bare W(110), reaction [C2H5O]* + HfCl4 → Cl* + [C2H5O]HfCl3 at a full inhibitor layer of ethanol (bound by EtOH → C2H5O* + ½ H2; 6.7 per nm²), 1.48 nm² cell by r2SCAN+rVV10 (remark: an unconfirmed saddle) → Bader atomic charge of the W atom taking part in the reaction, at the transition state 0.22 e, Bader atomic charge of the O atom taking part in the reaction, at the transition state -1.20 e, Bader atomic charge of the Hf atom taking part in the reaction, at the transition state 2.41 e, Bader atomic charge of the Cl atom taking part in the reaction, at the transition state -0.64 e
WO3(001) (monoclinic phase, bare surface), etch step CH3Cl(g) → CH3 (on 1 O) + Cl (on 1 W) (CH3Cl breaking its C-Cl bond), simulation cell with a 1.08 nm² cross-section parallel to the surface by r2SCAN+rVV10 → q_TS(W) of the reacting atom (Bader) 3.13 e, q_TS(O) of the reacting atom (Bader) -1.09 e, q_TS(C) of the reacting atom (Bader) 0.17 e, q_TS(Cl) of the reacting atom (Bader) -0.54 e